Hg2Ge2As3P (C2) by r²SCAN+rVV10 => atomic volume 24.3 Å³/atom